formula & case & theory & remark & result \\
\hline
8-cation-layer CeO$_2$(110) slab (fluorite, Fm-3m) in vacuum & ε$_∥$ = +2% (biaxial), no surface passivation & one-shot HSE06 on r2SCAN+rVV10 orbitals and geometries & not checked against measurements; one-shot gaps come out too wide in this compound; the k-mesh can miss a band edge & electron affinity χ (two-surface average) 1.68 eV; computed E$_{gap}$ (counting any surface states) 4.1 eV \\
slab model of the tetragonal Hf$_{0.5}$Zr$_{0.5}$O$_2$ (100) surface (P42/nmc, free-standing, 8 cation layers) & indexed with a = 3.6 Å, b = 3.6 Å, c = 5.2 Å, Hf and Zr on alternating planes, each surface with 1 NH in place of O per 37 Å² & one-shot HSE06 on r2SCAN+rVV10 orbitals and geometries & not checked against measurements; it may have no barrier to the lower form; sensitive to the arrangement of H; only metastable; the k-mesh can miss a band edge & E$_{ea}$ relative to the bulk conduction-band edge (mean of both sides) 1.27 eV \\
a free-standing (110) film of 6 cation layers cut from rutile (P42/mnm) TiO2 & 2×1 cell, bare, doped with 1 Ba for Ti and 1 O vacancy per 38 Å² cell, dopants in the middle layers & one-shot HSE06 on r2SCAN+rVV10 orbitals and geometries & not checked against measurements; one-shot gaps come out too wide in this compound; the k-mesh can miss a band edge & electron affinity of the surface with the higher vacuum level 5.09 eV; electron affinity (EA) on the lower-vacuum-level side 4.43 eV; computed E$_{gap}$ (counting any surface states) 3.4 eV \\
substrate-free film with 7 layers of cations cut parallel to (010) from a theta-phase Al$_2$O$_3$ crystal (C2/m) & 11.8 x 2.9 x 5.6 Å reference cell for hkl, uncovered surfaces & one-shot HSE06 on r2SCAN+rVV10 orbitals and geometries & not checked against measurements; the k-mesh can miss a band edge & electron affinity χ (two-surface average) 3.47 eV \\